According to EAM (force field), monoclinic CoFeNi (001) [P2/m, #10] (film thickness 18.4 Å) has a surface energy of 1.58 J/m².